{"compound": "Hf3 P2 Ru3 Si1", "space_group": "P-62m, No. 189", "method": "DFT (r2SCAN)", "ΔEf [eV atom⁻¹]": -1.14}
{"compound": "Ba4 In2 S5 Te2", "space_group": "P4/mbm, No. 127", "method": "DFT (r2SCAN)", "ΔEf [eV atom⁻¹]": -1.78}